First-principles data

With r2SCAN+U, we obtain for orthorhombic Ba2CoInO5 [Imma, no. 74] a maximum local moment m_max of 2.70 μ_B, a volume magnetization μ0M of 0.00 T and an E(lowest non-FM order) − E(FM) of -170 meV per magnetic atom.

Calculations on D023 TiAl3 [I4/mmm, no. 139] with r²SCAN yield a theoretical density of 3.44 g/cm³, a decomposition energy ΔEd (compound minus competing phases) of -69 meV per atom, a cohesive energy of 4.31 eV/atom and a DOS at the Fermi level of 0.32 per eV per atom. When TiAl3 (D0_22, I4/mmm) is measured, the density is 3.369 g/cm³.

Calculations on hexagonal CsPd3TlPb4 [P6/mmm, no. 191] with r²SCAN yield an E_f of -0.26 eV/atom.

With GGA-PBE, we obtain for BaMg4Ge2 [P42/mnm] a theoretical density of 3.67 g/cm³, a decomposition energy ΔEd (compound minus competing phases) of 17 meV per atom, a cohesive energy of 2.53 eV/atom and a DOS at the Fermi level of 0.39 per eV per atom.

Calculations on rhombohedral CuCoO3 [R32, no. 155] with r2SCAN+U yield a theoretical density of 6.29 g/cm³ and a decomposition energy ΔEd (compound minus competing phases) of 51 meV per atom.

With r²SCAN, we obtain for tetragonal Rb3Ag2F11 [I4/mmm, no. 139] an average volume per atom of 18.2 Å^3/atom.

With r2SCAN+U, we obtain for monoclinic NaGdTiGeO6 [Pc, no. 7] an E_f of -2.87 eV/atom.

Calculations on tetragonal LiPd5Be3Ga [P4/mmm, no. 123] with r²SCAN yield a shear modulus of elasticity of 67 GPa and a Young modulus of 177 GPa.

With r2SCAN+U, we obtain for monoclinic KPdCrF6 [C2, no. 5] an E_f of -2.53 eV/atom.

Calculations on orthorhombic BeMo2O4 [Ima2, no. 46] with r2SCAN+U yield an average volume per atom of 10.0 Å^3/atom.

With r²SCAN, we obtain for PdPtCu [I4mm] a magnetic moment per atom of 0.00 Bohr magnetons per atom.

With r²SCAN, we obtain for orthorhombic BaGe2 [Cmcm, no. 63] an E_f of -0.34 eV/atom.